Within r2SCAN, a Zn atom (bonded to 4 O; 2.70 Å from the defect) at an O vacancy holding two H (charge 0; as two H on metals; the missing O was bonded to 1 In and 2 Zn; nearest metals Zn at 1.9 Å, In at 2.1 Å, Zn at 2.1 Å, Zn at 2.8 Å and Zn at 3.0 Å) in amorphous 5:1:6 indium-gallium-zinc oxide (remark: not checked against measurements; a learned potential made the glass; includes a lasting rearrangement of the glass; with the core hole its sign may differ) is found to have a Zn 1s XPS binding energy shift (initial-state approximation) referenced to the mean of all Zn sites in the defect-free film of 0.07 eV and an initial-state Zn 1s core-level binding energy shift relative to the same atom in the defect-free structure of 0.11 eV.

cleavage of adsorbed CH3CH(CH3)CH(CH3)CH3 into adsorbed CH3CH(CH3)C(CH3)CH3 and H on RuAl(110) was studied in non-spin-polarized r2SCAN+rVV10//rev-vdW-DF2 (remark: the same calculation in rev-vdW-DF2 missed its lab check; these minima needn't be the lowest), where its intrinsic forward barrier from the minimum immediately before the transition state equals 0.965 eV and its reverse barrier height measured from the first local minimum past the saddle point equals 0.555 eV.

Within r2SCAN, a N–O defect pair (NS–OS) in molybdenite (molybdenum disulfide) [P63/mmc] (2H polytype, at the measured lattice, charge -1, C3v symmetry, local vibrational mode: the 3rd highest of 3, shared by the defect's N and O) is found to have a Δω_harm (¹⁴N → ¹⁵N at the defect N) of -5.7 cm⁻¹ and a change in harmonic vibrational frequency upon ¹⁸O labeling of the ¹⁶O atom of the defect of -13.6 cm⁻¹.

Ca-Ti co-doped h-BN-like AlN (8.33% Ca, 8.33% Ti of cation sites), constrained to be planar (epitaxial constraint: wurtzite-phase (0001), biaxial strain +1%, single quasirandom configuration, Al40Ca4Ti4N48) was studied in r2SCAN (remark: the same calculation in HSE06 missed its lab check), where its computed energy gap (counting any defect levels) equals 1.3 eV.

Within DD-RSH-CAM, a Sc substitutional on Si (ScSi) in silicon carbodiimide nitride [Aea2] is found to have a r_min(Sc–N), charge state q = +1 of 1.98 Å, an off-center displacement of Sc (charge state +1) of 0.29 Å, a r_min(Sc–N), charge state q = 0 of 1.99 Å, an off-center displacement of Sc (charge state 0) of 0.23 Å, a r_min(Sc–N), charge state q = -1 of 2.02 Å and an off-center displacement of Sc (charge state -1) of 0.28 Å.

A C–Ti defect pair (CO–TiHf) in monoclinic hafnium oxide [P21/c] (charge -1, spin 1/2, on the O site with 4 Hf at a mean 2.20 Å, about C1 symmetry, nucleus: Hf with 6 O at 2.03 to 2.28 Å and 1 C at 2.25 Å, 2.25 Å from the atom with the most spin) was studied in r2SCAN on HSE06 geometries (remark: hardly checked against measurements for such a metal; this charge is never the stable one; the isotropic part lacks core polarization), where its A_iso(¹⁷⁷Hf) equals 25.4 MHz and its dipolar ¹⁷⁷Hf hyperfine coupling constant T (A∥ = a_iso + 2T) equals 4.28 MHz.

a shorted capacitor of polar (Pca21) Hf0.5Zr0.5O2 (001) between RuAl(110) electrodes (8 cation planes thick, ordered alloy, CsCl-type RuAl strained to fit the film, abrupt single-domain model, polarization counted from cubic fluorite, with 1/2 O removed and 1/2 N added for each outermost cation at its top interface, polarized away from the top interface) was studied in spin-polarized r2SCAN+rVV10 on geometries relaxed without spin (remark: the same calculation in HSE06 missed its lab check), where its n-type Schottky barrier with polarisation pointing away from the interface equals 1.64 eV, its φBn at the interface where P points from the film into the electrode equals 1.65 eV, its Schottky barrier for holes ΦBp (P away from the contact) equals 2.97 eV and its p-type Schottky barrier with polarisation pointing towards the interface equals 2.96 eV.

Within LDA, planar-constrained hexagonal h-GaN with 33.3% of the cations replaced by Lu (epitaxial constraint: wurtzite-phase (0001), biaxial strain -3%, single quasirandom configuration, Ga32Lu16N48) (remark: not checked against measurements) is found to have a ΔE relative to the wurtzite film of 465.4 meV per formula unit.

An O atom (bonded to 1 In and 3 Zn; 2.52 Å from the defect) at interstitial H (charge -1; as H on metal; nearest metals Zn at 1.6 Å, Zn at 1.7 Å, In at 3.0 Å, Zn at 3.0 Å and In at 3.1 Å) in amorphous In-Zn mixed oxide with a molar In-to-Zn ratio of 1:3 was studied in r2SCAN (remark: such values missed their lab check; a learned potential made the glass; the structure isn't a minimum in HSE06; usually not the lowest form at this charge), where its C_Q(¹⁷O) equals -0.40 MHz and its asymmetry parameter η of the electric field gradient tensor equals 0.89.

Within LC-ωPBE-D3(BJ)/SMD//B3LYP-D4, the aqueous cleavage of the Si-N bond of SiF3-NHCH3 (a cluster model of SiCN) by HF2⁻ (3 further explicit waters, etchant at 1 mol/L, an alternative to the lowest path found, associative path) (remark: this method missed its lab check; ωB97M-V's Si-N barriers are far below those from measured etch rates) is found to have an effective activation Gibbs energy at 25 °C (maximum rise above the lowest preceding minimum, reactants included) of 65.8 kJ mol⁻¹.

Al on Hf's site next to Sc on Hf's site in HfZrO4 [Pc] (polar orthorhombic phase, Hf and Zr in alternate (001) planes, charge -1, spin 1/2, about C1 symmetry, nucleus: Zr with 7 O at 2.02 to 2.33 Å, 2.33 Å from the atom with the most spin) was studied in PBEsol on HSE06 geometries (remark: this charge is never the stable one; the isotropic part is numerically unsure by about 3 MHz; the isotropic part lacks core polarization), where its isotropic hyperfine parameter a for zirconium-91 equals 3.33 MHz.

Within r2SCAN on HSE06 geometries, a Mn–S defect pair (MnGa–SN) in gallium nitride (charge +1, spin 2, about Cs symmetry, nucleus: Mn with 3 N at 1.90 to 1.97 Å and 1 S at 2.34 Å, part of the defect and with the most spin) (remark: not checked against measurements) is found to have a ⁵⁵Mn NQCC (eQV_zz/h) of -35.8 MHz.